At the PBE0-D3(BJ)//ωB97X-D3(BJ) level, the gas-phase dissociative electron attachment e⁻ + Ru(EtCp)Et(CO) → RuEt(CO)⁻ + EtCp (remark: not checked against measurements; a ground state's spin is unsure) shows an E_th (thermochemical, 0 K) of 3.24 eV.
At the r2SCAN molecular dynamics level, one impact of a neutral 15 eV He atom on pristine tungsten (100) surface (incident along the normal, on a line that passes 0.93 Å from W at the top and 1.44 Å from W 1.5 Å below the top, slab at 0 K) (remark: not checked against measurements; one trajectory, not a mean) shows a kinetic energy of the scattered He of 13.00 eV, an E_out/E_in for reflected He of 86.7 %, an exit angle of the scattered He from the surface normal of 40 degrees and a scattering angle θ of reflected helium (from the direction of incidence) of 140 degrees.
At the DD-PBE0 level, interstitial molecular O₂ in amorphous indium gallium oxide (In:Ga = 1:1) (adjacent to a void, where the charge 0 state is a triplet O₂ molecule with no metal bound to either O, Fermi energy at the conduction band edge, relative to gaseous O₂) (remark: a learned potential made the glass; not checked against measurements, and a related check on crystals missed; without dispersion; one site in one model) shows an energy required to form the defect in charge state 0 of 1.26 eV, an energy required to form the defect in charge state -1 of 0.30 eV and an energy required to form the defect in charge state -2 of -0.60 eV.
At the LAK on r2SCAN geometries level, an O atom (bonded to 3 Ga; to 2 Ga without the defect; 2.62 Å from the defect) at an O vacancy holding one H (charge +1; as H on metal; the missing O was bonded to 3 Ga; nearest metals Ga at 1.8 Å, Ga at 2.0 Å, Ga at 2.0 Å, Zn at 3.2 Å and Ga at 3.4 Å) in a-Ga-Zn-O (cation ratio Ga:Zn = 5:1) (remark: such values missed their lab check; a learned potential made the glass; includes a lasting rearrangement of the glass) shows an oxygen-17 quadrupolar coupling C_Q of 4.86 MHz.
According to optB88-vdW//rev-vdW-DF2, the CH₃ adsorbate on Rh(111) precovered with acetylacetonate (acac) at an areal density of 1.3 nm⁻² (1.57 nm² cell, acac: acetylacetonate) (remark: the same calculation in rev-vdW-DF2 missed its lab check on clean surfaces; the clean surface's cell may differ in width) has a ΔΔE_ads vs. clean surface (positive = weaker binding) of 0.04 eV.
At the RPA@PBEsol//r2SCAN+rVV10 level, SiCl₄ on hydroxylated m-HfO₂ (1̄11) with 2.3 on-top OH, 2.3 bridging OH and 2.3 co-adsorbed H₂O molecules per nm² (undissociated, 0.76 molecules/nm²) (remark: not checked against measurements; at best metastable, as a reacted form is lower in r2SCAN+rVV10; a bond of the surface opens) shows an E_ads (negative for stable adsorption) of -1.04 eV.
At the DFT (PBEsol) level, a 3-atom Ir cluster on Si(111), with one CH3 on each top Si atom (unreacted with the surface) (remark: the same calculation in r2SCAN+rVV10 missed its lab check; may include a change of the surface itself; rests on an intact structure that is metastable against reacting with the surface; the flat form may be barely stable, or a saddle) shows an energy of the heaped or upright form less the flat-lying form of -1.07 eV.
At the DFT (r2SCAN) level, an O atom (bonded to 1 In, 1 Ga and 2 Zn at 1.87 to 2.36 Å) in amorphous oxide with a metal composition of In:Ga:Zn = 1:3:6 (quenched sample no. 3, free of defects) (remark: such values missed their lab check; a learned potential made the glass) shows an oxygen-17 quadrupolar coupling C_Q of -3.20 MHz and an EFG asymmetry parameter η of 0.79.
At the ωB97M-V//ωB97X-D3(BJ) level, the gas-phase reaction MoF₄(NH₂)⁻ → MoF₄⁻ + NH₂ (remark: not checked against measurements) shows a dissociation energy D_0 of 3.07 eV.
At the r2SCAN with semicore states level, an O atom (bonded to 1 In, 1 Ga and 1 Zn at 1.87 to 2.10 Å) in low-density amorphous InGaZnO₄ (4.75 g/cm³) (quenched sample no. 7, free of defects) (remark: such values missed their lab check; a learned potential made the glass) shows an oxygen-17 quadrupolar coupling C_Q of 4.97 MHz.
At the scalar-relativistic r2SCAN level, a two-atom system of uncharged Li and Hg in free space (sign convention: + for a positive Hg end, state: lowest found) shows a net electric dipole at a pair distance of 0.125 Å of 0.15 D, a net electric dipole at a pair distance of 0.15 Å of 0.17 D, a net electric dipole at a pair distance of 0.2 Å of 0.16 D, a net electric dipole at a pair distance of 0.25 Å of 0.10 D, a net electric dipole at a pair distance of 0.3 Å of 0.04 D and a net electric dipole at a pair distance of 0.35 Å of -1.39 D.
According to transition-state theory on r2SCAN+rVV10, the reaction Si-CH3 + HF → Si-F + CH4 of one molecule with one Si-CH3 bond in porous organosilicate glass (SiCOH) with two methyl groups to three Si (modelled as Si27C18O45H54) (at one 1.84 Å bond picked for a low transition state, with the attacked Si bonded to O at 1.62, O at 1.62, O at 1.63 and C at 1.84 Å, and the leaving C to H at 1.09, H at 1.10, H at 1.10 and Si at 1.84 Å at angles of 110°, 111° and 111° to the bond) (remark: not checked against measurements; the glass is a bond-switching model; no tunnelling or back reaction) has a base-10 logarithm of the ZPE-inclusive rate prefactor in s⁻¹ at 900 °C of 12.6.
At the DFT (r2SCAN) level, an O atom (bonded to 1 In and 3 Zn at 2.04 to 2.12 Å) in amorphous oxide with a metal composition of In:Ga:Zn = 5:1:3 (quenched sample no. 3, free of defects) (remark: such values missed their lab check; a learned potential made the glass) shows an oxygen-17 quadrupolar coupling C_Q of 2.17 MHz and an EFG asymmetry parameter η of 0.57.
At the PBE0-D3(BJ) level, the gas-phase reaction Ti(NHtBu)4 → Ti(NH2)(NHtBu)3 + Me2C=CH2 (remark: not checked against measurements) shows a one-step enthalpy of the transition state relative to the reactants at 298 K of 257.3 kJ/mol and a one-step activation entropy at 298 K and 1 bar of -3 J/(mol K).
At the r2SCAN ΔSCF on r2SCAN+rVV10 geometries level, a C atom (bonded to O and Ru, and to 2 Ru and Al of the surface; one of 3 alike) of intact adsorbed tricarbonyl(2,3-dimethylbutadiene)ruthenium on bare (110) face of RuAl (at a coverage of 1.00/nm²) (remark: not checked against measurements; at best metastable, as a reacted form is lower) shows a C 1s CLS with the bare-surface work function added, vs. gaseous Ru(dmbd)(CO)₃ (C site bonded to O and Ru) of -2.89 eV, an initial-state part of the C 1s shift (relative to C bonded to O and Ru in gaseous Ru(dmbd)(CO)3, after adding the adsorbate-free surface's work function) of 0.22 eV and a final-state (screening) part of the C 1s shift (relative to C bonded to O and Ru in gaseous Ru(dmbd)(CO)3, after adding the adsorbate-free surface's work function) of -3.11 eV.
At the scalar-relativistic r2SCAN level, a two-atom system of uncharged Cl and Sb in free space (energetically lowest electronic state obtained) shows an E(HOMO) at a distance of 2 Å of -5.04 eV and an E(HOMO) at a distance of 2.2 Å of -5.42 eV.